| Crystal | System | Method | Remark | ⁷¹Ga quadrupole coupling constant (C_Q) [MHz] |
|---|---|---|---|---|
| InGaZnO4 (amorphous, quench rate = 270 K/ps) | Ga atom (bonded to 4 O; 3.48 Å from the defect) at interstitial H (charge -1; as a hydroxyl; nearest metals Ga at 2.2 Å, In at 2.6 Å, In at 2.6 Å, Zn at 2.9 Å and In at 3.4 Å) | HSE06 on r2SCAN geometries | such values missed their lab check; a learned potential made the glass; it may ionize in a larger cell; metals trap two of the electrons, and in HSE06 such forms are almost never as stable as charge +1 | -9.7 |